interstitial O in amorphous Ga-Zn oxide (Ga:Zn = 1:5), at a site where it rests at charge 0 as a peroxide ion, with O bonded to Zn at 2.01 Å, Zn at 2.05 Å, Zn at 2.08 Å, and O bonded to Zn at 2.00 Å, Zn at 2.14 Å | hybrid DFT (HSE06) (remark: a learned potential made the glass; not checked against measurements, and a related check on crystals missed; one site in one model; includes a lasting rearrangement of the glass) | trap level E$_t$ − E$_v$ (0/2-): 1.44 eV
MgO [Fm-3m], K on Mg's site | r2SCAN with HSE06 band edges + a polaron self-interaction correction (remark: the host's gap may be too narrow; this method missed its lab check) | trap level E$_t$ − E$_v$ (0/-): 1.43 eV | trap depth E$_c$ − E$_t$ (0/-): 5.11 eV
alpha-quartz SiO2 [P3221], Pd on Si's site, net spin 0 μB at charge -2 and 1 μB at charge -3 | hybrid DFT (HSE06) (remark: an unsure charge correction; a lower state was found) | trap level E$_t$ − E$_v$ (2-/3-): 7.72 eV | trap depth E$_c$ − E$_t$ (2-/3-): 0.10 eV
InGaZnO4 [P2/m], Zn on Ga's site, with its cations ordered, net spin 2 μB at charge +1 and 1 μB at charge 0, in a metastable form at charge +1 | DD-r2SCAN | trap level E$_t$ − E$_v$ (+/0): 0.61 eV | trap depth E$_c$ − E$_t$ (+/0): 3.47 eV
3R-MoS$_2$, point defect Zn$_\text{i}$ | r2SCAN+rVV10 with HSE06 band edges (remark: a lower state may be missing) | trap level E$_t$ − E$_v$ (2+/+): 0.70 eV | trap depth E$_c$ − E$_t$ (2+/+): 0.72 eV | trap level E$_t$ − E$_v$ (+/0): 1.02 eV | trap depth E$_c$ − E$_t$ (+/0): 0.41 eV
diamond cubic Si, point defect S$_\text{Si}$, lowest formation energy configuration for each q | DD-r2SCAN | trap level E$_t$ − E$_v$ (+/0): 0.83 eV | pressure coefficient of the (+1/0) transition level relative to the valence band maximum: -7 meV/GPa | pressure coefficient of the (+1/0) transition level relative to the conduction band, as depth below the CBM: -10 meV/GPa [expt.: Si (Fd-3m): defect level below the conduction band = 0.37 eV (for S, 300 K, donor)]
free-standing 2H-WSe$_2$ monolayer with an adsorbed Cr atom | hybrid DFT (HSE06) (remark: such values missed their lab check) | trap level E$_t$ − E$_v$ (+/0): 1.12 eV | trap depth E$_c$ − E$_t$ (+/0): 0.96 eV | defect level ε(+1/0) with respect to the vacuum level: -4.36 eV
β-N$_4$Si$_3$ [P6$_3$/m], point defect B$_\text{Si}$, net magnetization 1 μB (q = 0), 0 μB (q = -1) | HISS (remark: this method missed its lab check) | trap level E$_t$ − E$_v$ (0/-): 1.28 eV | trap depth E$_c$ − E$_t$ (0/-): 5.35 eV
B-Nb$_2$O$_5$ [C2/c], point defect As$_\text{Nb}$ | DD-RSH-CAM (remark: the carriers may be the host's own; a charge may not be stable) | trap level E$_t$ − E$_v$ (4+/3+): 1.68 eV | trap depth E$_c$ − E$_t$ (4+/3+): 3.29 eV | trap level E$_t$ − E$_v$ (3+/+): 1.87 eV | trap depth E$_c$ − E$_t$ (3+/+): 3.10 eV | trap level E$_t$ − E$_v$ (+/0): 1.91 eV | trap depth E$_c$ − E$_t$ (+/0): 3.06 eV
monoclinic HfO$_2$ [P2$_1$/c], point defect Os$_\text{Hf}$, net magnetization 1 μB (q = +3), 2 μB (q = +2) | hybrid DFT (HSE06) (remark: the host itself traps this carrier about as well) | trap level E$_t$ − E$_v$ (3+/2+): 0.45 eV | trap depth E$_c$ − E$_t$ (3+/2+): 5.27 eV
cubic CaF$_2$, H$_\text{i}$–V$_\text{Ca}$ complex, lowest formation energy configuration for each q | hybrid DFT (HSE06) (remark: not checked against measurements) | trap level E$_t$ − E$_v$ (0/-): 1.47 eV | pressure coefficient of the (0/-1) transition level relative to the valence band maximum: 30 meV/GPa | pressure coefficient of the (0/-1) transition level relative to the conduction band, as depth below the CBM: 46 meV/GPa
Al7BN8 [Cm], vanadium (V, which isn't a vacancy) on Al's site, an ordered alloy, on the 4b site with 4 N neighbours at a mean 1.90 Å | G0W0@r2SCAN + r2SCAN relaxation energies (remark: less sure for a partly filled d or f shell; the host's gap may be too narrow; not converged with the cell's size; not checked against measurements) | trap level E$_t$ − E$_v$ (2+/+): 2.45 eV
4H-SiC [P63mc], F on C's site next to a vacancy of C, in its lowest form at each charge | DFT (r2SCAN) (remark: its two charges lie on unlike sites or axes; not checked against measurements) | trap level E$_t$ − E$_v$ (+/0): 1.73 eV | pressure coefficient of the (+1/0) transition level relative to the valence band maximum: 5 meV/GPa | pressure coefficient of the (+1/0) transition level relative to the conduction band, as depth below the CBM: -3 meV/GPa
rutile O$_2$Ti [P4$_2$/mnm], point defect C$_\text{Ti}$ | DD-RSH-CAM | trap level E$_t$ − E$_v$ (4+/0): 1.25 eV | trap depth E$_c$ − E$_t$ (4+/0): 2.82 eV
Sn-site Al in free-standing 1T-SnSe$_2$ single layer | r2SCAN+rVV10+SOC (remark: such values missed their lab check) | trap level E$_t$ − E$_v$ (2+/+): -0.38 eV | trap depth E$_c$ − E$_t$ (2+/+): 1.46 eV | defect level ε(+2/+1) with respect to the vacuum level: -6.68 eV | trap level E$_t$ − E$_v$ (+/-): 0.32 eV | trap depth E$_c$ − E$_t$ (+/-): 0.75 eV | defect level ε(+1/-1) with respect to the vacuum level: -5.97 eV
Rh on Pd's site in free-standing monolayer PdSe2 (pentagonal) | r2SCAN+rVV10 (remark: such values missed their lab check) | trap level E$_t$ − E$_v$ (0/-): 1.06 eV | trap depth E$_c$ − E$_t$ (0/-): 0.55 eV | defect level ε(0/-1) with respect to the vacuum level: -4.55 eV
cubic TeZn, point defect C$_\text{i}$ | hybrid DFT (HSE06) (remark: a lower state may be missing; spin-orbit coupling matters here, and is left out; a charge may not be stable; this method missed its lab check) | trap level E$_t$ − E$_v$ (-/2-): 2.04 eV | trap depth E$_c$ − E$_t$ (-/2-): 0.28 eV
interstitial O in amorphous In-Ga oxide (In:Ga = 2:1), at a site where it rests at charge 0 as a peroxide ion, with O bonded to Ga at 2.07 Å, In at 2.31 Å, In at 2.55 Å, and O bonded to In at 2.14 Å, In at 2.19 Å | hybrid DFT (HSE06) (remark: a learned potential made the glass; not checked against measurements, and a related check on crystals missed; one site in one model) | trap level E$_t$ − E$_v$ (0/2-): 1.76 eV
rutile O$_2$Sn [P4$_2$/mnm], point defect Al$_\text{i}$ | r2SCAN with HSE06 band edges + a hydrogenic model with r2SCAN's band mass (remark: a lower state may be missing; the host's gap may be too narrow) | trap level E$_t$ − E$_v$ (2+/+): 2.75 eV | trap depth E$_c$ − E$_t$ (2+/+): 0.10 eV | trap level E$_t$ − E$_v$ (+/0): 2.83 eV | trap depth E$_c$ − E$_t$ (+/0): 0.02 eV
3C-GaP, point defect Ti$_\text{Ga}$ | DD-RSH-CAM (remark: less sure for a partly filled d or f shell; this method missed its lab check) | trap level E$_t$ − E$_v$ (+/0): 0.53 eV | trap depth E$_c$ − E$_t$ (+/0): 1.78 eV | trap level E$_t$ − E$_v$ (0/-): 1.62 eV | trap depth E$_c$ − E$_t$ (0/-): 0.69 eV [expt.: GaP (F-43m): defect level above the valence band = 1 eV (for Ti, donor, Ti3+/Ti4+, Ga site, capacitance spectroscopy), defect level above the valence band = 1 eV (for Ti, donor, substitutional, DLTS and DLOS), defect level below the conduction band = 0.5 eV (for Ti, acceptor), defect level below the conduction band = 0.5 eV (for Ti, acceptor, substitutional, DLTS and DLOS)]
β-Ga$_2$O$_3$ [C2/m], H$_\text{i}$–N$_\text{O}$ complex, lowest formation energy configuration for each q | DD-r2SCAN (remark: the pair may not be bound; not checked against measurements) | trap level E$_t$ − E$_v$ (2+/0): 1.77 eV | pressure coefficient of the (+2/0) transition level relative to the valence band maximum: -9 meV/GPa | pressure coefficient of the (+2/0) transition level relative to the conduction band, as depth below the CBM: 54 meV/GPa
sapphire (Al$_2$O$_3$), point defect Ru$_\text{i}$, net magnetization 2 μB (q = 0), 1 μB (q = -1) | HISS (remark: the spin is unsure; one charge is never the lowest (negative U); this method missed its lab check) | trap level E$_t$ − E$_v$ (0/-): 7.61 eV | trap depth E$_c$ − E$_t$ (0/-): 1.84 eV
wurtzite GaN, point defect Pt$_\text{i}$, net magnetization 0 μB (q = +4), 1 μB (q = +3) | hybrid DFT (HSE06) (remark: one charge is never the lowest (negative U)) | trap level E$_t$ − E$_v$ (4+/3+): 0.21 eV | trap depth E$_c$ − E$_t$ (4+/3+): 3.00 eV
hexagonal La$_2$O$_3$ [P$\bar{3}$m1], point defect Ti$_\text{La}$ | G0W0@r2SCAN + r2SCAN relaxation energies (remark: less sure for a partly filled d or f shell; r2SCAN misplaces the host's 4f levels; a charge may not be stable; an unsure finite-size correction; the host's gap may be too narrow; not converged with the cell's size; not checked against measurements) | trap level E$_t$ − E$_v$ (2-/4-): 5.26 eV | trap level E$_t$ − E$_v$ (4-/5-): 5.36 eV
free-standing 2H-WS$_2$ monolayer with an adsorbed Mo atom | dielectric-dependent range-separated hybrid r2SCAN (remark: the same atoms are lower as another defect; a charge is only barely stable; such values missed their lab check) | trap level E$_t$ − E$_v$ (0/-): 2.92 eV | trap depth E$_c$ − E$_t$ (0/-): 0.00 eV | defect level ε(0/-1) with respect to the vacuum level: -3.51 eV
Hf adatom on free-standing monolayer h-BN | rev-vdW-DF2 (remark: such values missed their lab check) | trap level E$_t$ − E$_v$ (2+/+): -1.58 eV | defect level ε(+2/+1) with respect to the vacuum level: -7.56 eV | trap level E$_t$ − E$_v$ (+/0): 1.28 eV | defect level ε(+1/0) with respect to the vacuum level: -4.69 eV | trap level E$_t$ − E$_v$ (0/-): 4.09 eV | defect level ε(0/-1) with respect to the vacuum level: -1.88 eV
AlAs$_4$In$_3$ [P$\bar{4}$3m], point defect B$_\text{As}$, ordered alloy | DD-RSH-CAM (remark: spin-orbit coupling matters here, and is left out) | trap level E$_t$ − E$_v$ (-/2-): 0.50 eV | trap depth E$_c$ − E$_t$ (-/2-): 0.65 eV
rhombohedral BaO$_3$Ti, point defect Cu$_\text{Ba}$ | G0W0@r2SCAN + r2SCAN relaxation energies (remark: less sure for a partly filled d or f shell; the host's gap is unsure; not converged with the cell's size; not checked against measurements) | trap level E$_t$ − E$_v$ (+/0): 1.34 eV
alpha-TeO2 [P41212], P on O's site | r2SCAN with HSE06 band edges (remark: the host's gap may be too narrow; the carriers probably lie mostly on the host's atoms; this method missed its lab check) | trap level E$_t$ − E$_v$ (4+/2+): 2.20 eV | trap depth E$_c$ − E$_t$ (4+/2+): 1.97 eV
zinc-blende BP [F-43m], S on P's site | HSE06 + a hydrogenic model with r2SCAN's band mass (remark: this method missed its lab check) | trap level E$_t$ − E$_v$ (+/0): 1.91 eV | trap depth E$_c$ − E$_t$ (+/0): 0.06 eV
zincblende AsB, point defect N$_\text{i}$ | G0W0@r2SCAN + r2SCAN relaxation energies (remark: a lower state may be missing; not converged with the cell's size; not checked against measurements) | trap level E$_t$ − E$_v$ (+/0): 0.81 eV | trap level E$_t$ − E$_v$ (0/-): 1.13 eV
HfSiO4 [I41/amd], Sb on Si's site | r2SCAN with HSE06 band edges (remark: a charge may not be stable; the host's gap may be too narrow; this method missed its lab check) | trap level E$_t$ − E$_v$ (+/0): 3.76 eV | trap depth E$_c$ − E$_t$ (+/0): 3.49 eV | trap level E$_t$ − E$_v$ (0/-): 3.93 eV | trap depth E$_c$ − E$_t$ (0/-): 3.32 eV